Q: What does DFT-PBEsol give for a zinc-on-tungsten substitution (ZnW) in WAl5 [P6_322] (1 in 8)?
A: The density of states within about 0.4 eV of the Fermi level is 0.265 states/eV per atom.

Task: estimate the DFT-PBEsol result for a bromine-on-chlorine substitution (BrCl) in cubic TlMnCl3 (1 in 18).
Answer: calculated widest gap near the Fermi level 2.126 eV and calculated gap between filled and empty levels 2.126 eV